DFT results

Compound  Space group  Case  Functional  Remark  Length of the most stretched Ru–Ru bond at 0% tensile strain [Å]  Length of the most stretched Ru–Ru bond at 1% tensile strain [Å]  Length of the most stretched Ru–Ru bond at 2.5% tensile strain [Å]  Length of the most stretched Ru–Ru bond at 5% tensile strain [Å]  Length of the most stretched Ru–Ru bond at 7.5% tensile strain [Å]  Length of the most stretched Ru–Ru bond at 10% tensile strain [Å]
ruthenium metal  P6₃/mmc  periodically ordered alloy containing 1 Li_Ru per 16 Ru lattice sites, neutral Ru15Li cell of symmetry P-6m2, in tension along [0001], other stresses relaxed  r²SCAN  run without spin, though a magnetic state lies lower at the highest stress  2.637  2.654  2.681  2.736  2.825  2.939